DFT results

Mo(110) with 3.6 Cl per nm² on its terrace, etch step *MoOCl + *Cl → MoOCl2(g) (the Mo is an adatom, and takes Cl from the terrace), 1.12 nm² cell by r2SCAN+rVV10 (remark: not checked against measurements) → reaction energy to the adsorbed product in its most stable configuration found 0.42 eV
gas-phase reaction Ta(OMe)5 + H2S → Ta(OMe)4(SH) + MeOH by transition-state theory on PBE0-D3(BJ) (remark: not checked against measurements; the saddle lies below the separated products; the barrier from the reactants' complex may be much higher) → log10(k′/s⁻¹), with k′ the pseudo-first-order rate constant at 100 Pa co-reactant and 200 °C 1.9, log10(k′/s⁻¹), with k′ the pseudo-first-order rate constant at 100 Pa co-reactant and 300 °C 1.9, log10(k′/s⁻¹), with k′ the pseudo-first-order rate constant at 100 Pa co-reactant and 400 °C 1.9
amorphous InGaZnO4 with one O atom replaced by Cl, O site, original bond lengths 1.96 Å (Zn), 2.03 Å (In), 2.08 Å (In), Fermi energy at the CBM, relative to ½Cl2 and ½O2 by HISS (remark: a learned potential made the glass; not checked against measurements; one site in one model) → defect formation energy, q = +1 1.83 eV
c-elemental silicon, boron-vacancy complex (VSi–BSi), charge 0, spin 1/2, about Cs symmetry, nucleus: Si with 4 Si at 2.36 Å, 3.81 Å from the atom with the most spin by HSE06 (remark: the isotropic part lacks core polarization) → eigenvalue of A(²⁹Si) closest to zero -21.9 MHz, intermediate-magnitude principal value of the ²⁹Si hyperfine tensor -22.8 MHz, silicon-29 hyperfine interaction along the principal axis of strongest coupling -35.8 MHz
NH3 on Cu(111), A = 0.9 nm² by rev-vdW-DF2 (remark: at best metastable in rev-vdW-DF2) → electron work function at a surface coverage of 5.5 nm⁻² 2.62 eV, average net Bader charge on each adsorbate at 5.5 nm^-2 -0.03 e
hexafluoroacetylacetone (enol) adsorbed on Ru(0001), with a quarter layer of O in hcp hollows (2×2), molecular adsorbate, areal density 0.99 nm⁻² by r2SCAN+rVV10 → length of the shortest adsorbate-to-surface O-Ru bond 2.15 Å, length of the shortest adsorbate-to-surface C-Ru bond 2.11 Å, largest change in C-O bond length on adsorption 0.171 Å, largest C-C bond length change, adsorbed minus free molecule 0.067 Å, largest change in C-F bond length on adsorption 0.058 Å
unsupported (112) nanosheet comprising 8 cationic layers of t-HfO2 (P42/nmc), Miller indices based on a 3.6 × 3.6 × 5.2 Å unit cell, replacement of 3 O with 2 N, 1 such per 36 Å² cell on each surface by r2SCAN+rVV10 (remark: not checked against measurements; the film left that phase as it relaxed, and what it became depends on the search) → excess stress per surface in the direction of the 5.04 Å cell edge (positive values tensile) -2.73 N/m, surface excess stress per side of the slab, at right angles to the 5.04 Å cell axis (negative if compressive) 7.24 N/m, absolute excess shear stress per surface along the 5.04 Å lattice vector 0.01 N/m
gaseous SnMe3(OMe) by PBE0-D3(BJ) → shortest Sn-C distance, centre to ligand 2.131 Å, longest center-to-ligand Sn-C distance 2.142 Å, r(Sn-O) between the central atom and the ligand 1.986 Å, intrinsic atomic orbital charge on the central Sn 1.38 e, net Bader charge on the Sn center 1.81 e
the reaction Al(CH3CH(CH2)CH3)2(Me-amd)* → Al(CH3CH(CH2)CH3)2* + Me-amd* on Al/Co-terminated CoAl(110), Me-amd: N,N'-dimethylacetamidinate by harmonic transition-state theory on rev-vdW-DF2 (remark: this method missed its lab check on barriers; the program warned about an electronic state) → log10 of the forward rate coefficient in s⁻¹ at 200 °C 11.3, log10 of the forward rate coefficient in s⁻¹ at 300 °C 11.6, log10 of the forward rate coefficient in s⁻¹ at 400 °C 11.8
gaseous MgCl(OtBu), name: (tert-butoxo)chloromagnesium by PBE0-D3(BJ)//ωB97X-D3(BJ) (remark: not checked against measurements) → vertical IP 9.32 eV, adiabatic ionisation energy 8.82 eV, EA_vert 0.32 eV, adiabatic EA 0.88 eV, vertical electron detachment energy of the anion 1.73 eV
ligand dissociation step on Al-terminated gamma-TiAl(110) (Al(CH3CH(CH3)O)(C2H5)2* → Al(C2H5)2* + CH3CH(CH3)O*) by harmonic transition-state theory on rev-vdW-DF2 (remark: this method missed its lab check on barriers; a reactant or product has no intact minimum) → log10 of the forward rate coefficient in s⁻¹ at 200 °C 4.8, log10 of the forward rate coefficient in s⁻¹ at 300 °C 6.2, log10 of the forward rate coefficient in s⁻¹ at 400 °C 7.3, log10 of the reactive uptake coefficient per gas-surface collision at T = 300 °C 0.0
gaseous Rh(iPr-amd)(CO), name: carbonyl(N,N'-diisopropylacetamidinato)rhodium by ωB97M-V//ωB97X-D3(BJ) (remark: not checked against measurements) → vertical IP 7.01 eV, adiabatic ionisation energy 6.69 eV, EA_vert 0.60 eV, adiabatic EA 1.14 eV
GaSe-like GaTe monolayer supported by a monolayer of polar α-phase In2Se3, 1×1 on 1×1 cells, the polar layer strained to fit, the polar layer's dipole away from GaSe-type GaTe, which lies on its sixfold side by rev-vdW-DF2 with spin-orbit coupling (remark: not checked against measurements) → valence band edge of GaSe-type GaTe relative to the vacuum below the polar layer -4.606 eV, conduction band edge of GaSe-type GaTe relative to the vacuum below the polar layer -3.228 eV
gas-phase dissociation Si(OH)(OEt)3 → Si(OEt)3 + OH by PBE0-D3(BJ)//ωB97X-D3(BJ) (remark: not checked against measurements) → 0 K bond dissociation energy 5.64 eV
gaseous NbBr2⁻, quintet, anion of: niobium dibromide by r2SCAN-D4//ωB97X-D3(BJ) (remark: the singlet is spin-contaminated, so the true gap may differ much; a ground state's spin is unsure) → electronic energy of the singlet state with respect to the quintet state 0.60 eV
gaseous HfCpMe, name: (cyclopentadienyl)(methyl)hafnium by binary-encounter-Bethe (BEB) theory on Hartree-Fock orbitals with an ωB97M-V threshold (remark: not checked against measurements; Hartree-Fock's electronic state may differ from DFT's; spin-contaminated) → kiz (Maxwellian, Te = 2 eV) 2.2e-15 m³/s, kiz (Maxwellian, Te = 3 eV) 1e-14 m³/s, kiz (Maxwellian, Te = 5 eV) 4.4e-14 m³/s, kiz (Maxwellian, Te = 10 eV) 1.7e-13 m³/s
entrance-channel complex for gas-phase formation of CH3Si(CH3)2SiH2Cl from SiCl(CH3)3 and SiH2 by insertion, singlet spin state by ωB97M-V//ωB97X-D3(BJ) (remark: not checked against measurements) → H_rel (298 K, separated reactants as zero) -44.4 kJ mol⁻¹
columbium (Nb) in Im-3m, unsupported 0.23-nm-thick nanosheet with (110) faces, made, 1 atom thick, at 300 K, current in the [001] direction by PBEsol on rescaled r2SCAN geometries (remark: not checked against measurements) → ballistic conductance per unit width 8.19 G₀/nm, area-specific ballistic conductance G_bal/A 2.73 ×10¹⁵ S/m², ballistic conductance per unit area relative to bulk 1.38, ratio of electrical conductivity to that of the bulk for a common constant relaxation time 1.46
tritantalum pentanitride (Ta3N5) in Cmcm, arsenic replacing tantalum (AsTa), 8f position, CN = 6 (N), average neighbour distance 2.09 Å by r2SCAN with HSE06 band edges (remark: a lower state may be missing; a further charge may be stable) → lower limit of the stable charge states -2 e
Y- and F-doped o-ZrO2 (Pca2₁), Y on 12.5% of cation sites and F on 6.25% of anion sites, zero external stress, one special quasi-random Zr28Y4O60F4 cell, domain-wall-free switching with interchange of the spacer and polar layers by r2SCAN (remark: not checked against measurements) → polarization switching barrier 75.2 meV per formula unit, energy difference between the reversed and initial states at fixed dopant positions 63.1 meV per formula unit, spontaneous polarisation along c, taken as half the switched charge 46.6 μC cm⁻²
regular network O atom close to the interface of amorphous HfO2 on amorphous InGa3Zn2O8, 0.2 Å into the amorphous HfO2 from interface 1, total charge +1, reaction: O-H → H on another O, sought towards the channel's middle by HSE06 (remark: one path at one site in one model; not checked against measurements) → energy barrier from the initial state to the transition state 0.25 eV, ETS − EFS 0.16 eV, ΔE = E_final − E_initial 0.09 eV
the aqueous oxidation of the Si-Sn bond of SiH2(OH)-SnH3 (a cluster model of SiGeSn) by HO2⁻, 3 further explicit waters, etchant at 1 mol/L, multistep oxidation by LC-ωPBE-D3(BJ)/SMD//B3LYP-D4 (remark: this method missed its lab check) → Gibbs free energy barrier at 25 °C (largest rise from the reactants or any preceding minimum) 55.4 kJ mol⁻¹, log10 of the Eyring rate constant per bond (s⁻¹) at 25 °C and 1 M etchant 3.1
gaseous MgF(NH2), name: amidofluoromagnesium by ωB97X-D3(BJ) → energy of zero-point vibrations 0.707 eV, lowest harmonic vibrational wavenumber 145 cm-1, maximum harmonic wavenumber ν̃_max 3672 cm-1
zirconium trialuminide (Al3Zr) in I4/mmm, oxygen at an interstitial site (O_{i}), tetragonal D0₂₃ phase, Pearson symbol tI16 by PBEsol + defect scattering theory (remark: not checked against measurements) → Δρ0,avg/c in the dilute limit 37.2 μΩ cm per at.%
non-crystalline In–Ga–Zn oxide with [In]:[Ga]:[Zn] = 4:2:3, O atom (bonded to 1 In, 2 Ga and 1 Zn; 2.90 Å from the defect) at an O vacancy holding one H (charge -1; as H on metal; the missing O was bonded to 3 In; nearest metals In at 1.7 Å, In at 2.1 Å, In at 2.3 Å, Ga at 3.0 Å and Zn at 3.1 Å) by r2SCAN (remark: such values missed their lab check; a learned potential made the glass; it may ionize in a larger cell; metals trap two of the electrons, and in HSE06 such forms are almost never as stable as charge +1) → ¹⁷O C_Q 3.18 MHz, EFG asymmetry parameter η 0.31
MAX-phase Ti2GaN, DFT-r2SCAN optimised crystal structure by LAK + Boltzmann transport with a constant mean free path (remark: the same calculation in r2SCAN missed its lab check) → ordinary RH at 295 K (H ∥ a, low-field limit, negative if electron-like) -1.95 ×10⁻¹⁰ m³/C, weak-field ordinary Hall constant at 295 K for a c-axis field (positive if hole-like) -3.48 ×10⁻¹⁰ m³/C, ordinary Hall effect (OHE) coefficient averaged over orientations at 295 K (weak field, negative for electrons) -2.46 ×10⁻¹⁰ m³/C
SiMe4 adsorbed on 4H-SiC(0001), with one OH on each top Si atom, molecular adsorbate, areal density 1.02 nm⁻² by r2SCAN+rVV10 (remark: an idealized termination) → shortest nonbonded H···O distance between adsorbate H and surface O 2.48 Å
amorphous SiO2 with 4.1 Si-CH3 per nm², surface O atom (bonded to 2 Si, and to Al of the adsorbate; 1.5 Å below the adsorbate-free surface's top heavy atom) beside intact adsorbed AlCl3, coverage 0.69 per nm² by r2SCAN ΔSCF on r2SCAN+rVV10 geometries (remark: its lab check passed, but had no case like this; one small patch, and a learned potential made the glass) → binding energy Eb of the oxygen 1s level with respect to the vacuum level of the surface without adsorbates (calibrated to one measured line) 538.47 eV, oxygen 1s core-electron binding energy shift (ΔCEBE) from the same level in the substrate 1.13 eV, O 1s initial-state shift vs. the substrate line 1.21 eV, O 1s core-level shift from the substrate line (final-state part only) -0.08 eV
B-Ta2O5 in C2/c, interstitial As, with the pure elements as reservoirs by HSE06 (remark: a lower state may be missing; not checked against measurements) → defect formation energy at the valence band maximum (q = +3) -6.12 eV, defect formation energy at the valence band maximum (q = -1) 8.75 eV
second intermediate in the aqueous cleavage of the Al-O bond of [Al(OH)3-OSi(OH)3]⁻ (a cluster model of a silicate of Al) by HF with H3O⁺, 3 further explicit waters, etchant at 1 mol/L, its parts already together, a path on which the metal first binds the new group; at this point: with the bond whole and a new group other than water on the metal by B3LYP-D4/C-PCM → Al–O_LG distance (LG: leaving group) 1.955 Å, Al-F bond length (entering group) 1.731 Å, angle θ between the newly formed bond and the bond to the leaving group (LG) 91 deg
bare α-Al2O3(0001), C atom (bonded to 3 H and C; one of 2 alike) of intact adsorbed GaEt3, coverage 0.73 per nm² by r2SCAN on r2SCAN+rVV10 geometries (remark: at best metastable, as a reacted form is lower) → ground-state q_Bader(C) 0.05 e, atoms-in-molecules (AIM) charge on C with the core vacancy present and its charge counted -1.09 e, Bader electron gain ΔN of the adsorbate in response to core ionization (overestimates the transferred charge) 0.11, range (max − min) of C 1s shifts over like atoms in the initial-state approximation 0.07 eV
amorphous Ga-Zn mixed oxide with a molar Ga-to-Zn ratio of 1:1, O atom (bonded to 4 Zn at 1.92 to 2.04 Å), pristine, quenched model 2 by r2SCAN with semicore states (remark: such values missed their lab check; a learned potential made the glass) → ¹⁷O C_Q 3.07 MHz